DFT results

Task: estimate the Meep, on r2SCAN result for PtZnGe (space group Pnma, no. 62).
Answer: wire-grid polarizer extinction ratio at 365 nm 32.9 dB and wire grid polarizer transmission (365 nm) 65 %

Task: estimate the DFT-HSE06 result for triclinic perovskite bismuth nickel oxide.
Answer: maximum phonon frequency ω<sub>max</sub> at Γ (HSE06, no NAC) 589 cm^-1, Raman scattering efficiency of the strongest peak above 50 cm⁻¹ (HSE06) 2483.3 10⁻⁹ per cm and steradian, HSE06-calculated total Raman efficiency S<sub>tot</sub> for shifts above 50 cm⁻¹ without LO lines 11748.7 10⁻⁹ per cm and steradian, area of the most intense Raman band as a percentage of the total spectral area (HSE06) 21 % and frequency of the highest-intensity Raman-active mode at the HSE06 level 586 cm^-1

Q: What does r2SCAN+rVV10 give for Y<sub>4</sub>Sb<sub>3</sub>S (space group R-3m, no. 166)?
A: The ρ is 5.73 g cm⁻³, the ΔE vs. competing phases is 33 meV per atom, the cohesive energy is 5.20 eV atom⁻¹ and the electronic density of states at the Fermi level N(E<sub>F</sub>) is 0.22 per eV per atom.

Task: estimate the strained cells' stresses (r2SCAN) result for BaCu<sub>2</sub>GeS<sub>4</sub> (space group P3<sub>1</sub>21, no. 152).
Answer: longitudinal elastic constant c<sub>l</sub> (input to AMSET) 110 GPa

Q: What does r2SCAN, harmonic give for Ca<sub>4</sub>Al<sub>6</sub>O<sub>12</sub>Te (space group I-43m, no. 217)?
A: The r2SCAN frequency of the lowest optical mode at Γ (negative values denote imaginary frequencies) is 48 cm^-1, the highest Γ-point phonon frequency without LO-TO splitting (r2SCAN) is 914 cm^-1, the ω<sub>min</sub> at cell-doubling q-points (r2SCAN, negative if imaginary) is 23 cm^-1, the softest unstable phonon frequency calculated with the r2SCAN functional (negative, or 0 if there is none) is 0 cm^-1, the upper limit of the r2SCAN phonon spectrum is 929 cm^-1 and the r²SCAN mean phonon frequency is 414 cm^-1.

Task: estimate the DFT-r2SCAN result for HgGeN<sub>2</sub> (space group Pna2<sub>1</sub>, no. 33).
Answer: atomic volume 13.5 Å3/atom

Q: What does DFT-r2SCAN give for Li<sub>2</sub>CdTiO<sub>4</sub> (space group I-42m, no. 121)?
A: The atomic volume is 11.9 Å3/atom.

Task: estimate the DFT-r2SCAN result for NaMg4Ga (space group Pmma).
Answer: ρ 2.16 g cm⁻³, ΔE vs. competing phases 52 meV per atom, cohesive energy 1.82 eV atom⁻¹ and electronic density of states at the Fermi level N(E<sub>F</sub>) 0.30 per eV per atom

Task: estimate the r2SCAN+rVV10 result for Ba<sub>2</sub>CdBi<sub>2</sub> (space group Cmc2<sub>1</sub>, no. 36).
Answer: compression modulus 30 GPa

Task: estimate the DFT-r2SCAN result for Sr<sub>3</sub>UN<sub>4</sub> (space group Fmm2, no. 42).
Answer: highest principal lattice thermal conductivity (LTC) at 300 K from an r2SCAN phonon BTE calculation 6.51 W/mK

Task: estimate the DFT-r2SCAN result for TiTaSi (space group Fddd, no. 70).
Answer: compression modulus 190 GPa

Q: What does r2SCAN, from the Fermi surface give for Nb<sub>3</sub>Mo (space group Pm-3m, no. 221)?
A: The mean free-carrier plasma frequency ω<sub>pl</sub> is 7.14 eV.

Q: What does strained cells' levels (r2SCAN, without spin-orbit coupling) give for SrP (space group P-62m)?
A: The electron deformation potential is 3.8 eV.

Task: estimate the Boltzmann equation in r2SCAN+rVV10 result for Ca<sub>2</sub>MnS<sub>3</sub> (space group Pnma, no. 62) (remark: without scattering by spins).
Answer: ratio of largest to smallest principal lattice thermal conductivity at 300 K from the phonon Boltzmann equation at the r²SCAN level 2.16, minimum over directions of the lattice thermal conductivity κ<sub>l</sub> at 300 K from r2SCAN Boltzmann transport 1.47 W/mK and average lattice thermal conductivity at 300 K (r2SCAN+rVV10) 2.24 W/mK

Task: estimate the DFT-HSE06 result for Ag<sub>2</sub>HgGeTe<sub>4</sub> (space group I-4, no. 82).
Answer: theoretical direct band gap 0.55 eV and theoretical band-gap energy (incl. SOC) 0.28 eV

Q: What does DFT-r2SCAN give for BaGa2GeS6 (space group P1)?
A: The theoretical E<sub>P</sub> at the smallest direct gap is 0.38 eV.

Task: estimate the r2SCAN+rVV10 result for CuAsTe (space group Pnma, no. 62).
Answer: plasma frequency anisotropy ω<sub>p</sub>,mid/ω<sub>p</sub>,max along the principal axes 0.90, solar absorptance of a flat surface 59 %, T<sub>vis</sub> (daylight, 10 nm thick film) 34 %, plasmonic quality factor −ε<sub>1</sub>/ε<sub>2</sub> at 633 nm 0.00, reflectivity R(λ = 633 nm) 40 % and 633 nm reflectivity contrast between light polarizations 5 points

Q: What does r2SCAN+rVV10 give for Ni<sub>2</sub>Sb<sub>3</sub>Te (space group Pm, no. 6)?
A: The compression modulus is 96 GPa.

Task: estimate the r2SCAN+U+rVV10 result for Ba2CuO2I (space group P21/m).
Answer: compression modulus 33 GPa

Q: What does DFT-HSE06 give for NdNiBr (space group P-3m1, no. 164) (remark: 4f levels left out)?
A: The theoretical bandgap energy is 0.38 eV.

Q: What does r2SCAN+rVV10 give for calcium monoselenide (CaSe) (space group F-43m, no. 216)?
A: The ρ is 2.84 g cm⁻³, the ΔE vs. competing phases is 349 meV per atom and the cohesive energy is 4.45 eV atom⁻¹.
As measured, CaSe (Fm-3m) has a density of 3.82 g/cm³ and a cohesive energy of 776 kJ/mol (heats of formation).

Q: What does r2SCAN+rVV10 give for Pb3SnTe4 (space group R3m)?
A: The highest principal lattice thermal conductivity (LTC) at 300 K from an r2SCAN phonon BTE calculation is 1.58 W/mK.

Task: estimate the DFT-r2SCAN result for a (11-20)-oriented AlB2-type thorium disilicide surface.
Answer: electron work function 3.70 eV

Q: What does DFT-PBEsol give for NdPt<sub>3</sub>B (space group P4mm, no. 99)?
A: The intrinsic resistivity at 300 K is 8.6 uOhm cm.

Task: estimate the DFT-r2SCAN result for Ce<sub>2</sub>Fe<sub>12</sub>P<sub>7</sub> (space group P-6, no. 174) (remark: the magnetic order is undecided).
Answer: magnetization M 0.01 Bohr magnetons per atom

Q: What does r2SCAN+U give for MgV<sub>3</sub>O<sub>7</sub> (space group Pnma, no. 62) (remark: the magnetic order is undecided)?
A: The largest atom-resolved magnetic moment is 0.72 μB, the μ_0M_s is 0.00 T and the FM stabilisation energy against the most favourable competing order is 0.0 meV per magnetic atom.

Q: What does r2SCAN+rVV10 give for high-temperature monoclinic bismuth orthophosphate?
A: The ρ is 6.34 g cm⁻³, the ΔE vs. competing phases is 10 meV per atom and the cohesive energy is 5.06 eV atom⁻¹.
As measured, it has a density of 6.323 g/cm³.

Task: estimate the r2SCAN+U with the gap of HSE06, with independent particles result for pseudobrookite-type ferrous dititanate.
Answer: k (film, λ = 365 nm) 0.13 and 365 nm refractive index (RI) of the film 2.52

Task: estimate the HSE06 with spin-orbit coupling where it matters, at 300 K result for chalcopyrite silver gallium disulfide (carriers: electrons).
Answer: density of states effective mass for electrons m<sub>de</sub> with the HSE06 hybrid functional 0.20 m0

Task: estimate the DFT-r2SCAN result for Nd<sub>4</sub>ZnS<sub>3</sub> (space group I4/mmm, no. 139).
Answer: atomic volume 24.7 Å3/atom

Task: estimate the DFT-r2SCAN result for Na<sub>2</sub>Sn<sub>3</sub>O<sub>7</sub> (space group Pnma, no. 62).
Answer: ρ 5.59 g cm⁻³, ΔE vs. competing phases 43 meV per atom and cohesive energy 4.51 eV atom⁻¹

Q: What does DFT-r2SCAN give for Tl<sub>2</sub>CdGeTe<sub>4</sub> (space group I-42m, no. 121)?
A: The ρ is 6.96 g cm⁻³, the ΔE vs. competing phases is -6 meV per atom and the cohesive energy is 2.62 eV atom⁻¹.